DFT results

We ran r²SCAN on PdNi3Si4 (Pm) and found that its formation energy is -0.46 eV/atom. When Cr2Zr2C3Si (P3m1) is calculated with SevenNet-0 (machine-learned potential), the shear modulus (Hill average) is 83.93 GPa, the Young's modulus (Hill average) is 223.0 GPa, the elastic constant C11 is 303.4 GPa, the elastic constant C12 is 169.4 GPa, the elastic constant C13 is 178.0 GPa and the elastic constant C33 is 294.6 GPa. When a sheet of TiSnSe4 (ε_biax = +2% in plane) is calculated with GGA-PBE, the mean distance to the nearest neighbour is 2.630 Å, the height between the outermost atoms is 3.091 Å, the shortest distance from Sn to its first shell of neighbours is 2.732 Å and the longest distance from Sn to its first shell of neighbours is 2.799 Å. We ran HSEsol on ScPb2BiO6 (Fm-3m) (same cell size and shape as ScPb2TaO6) and found that its calculated smallest direct gap is 3.679 eV.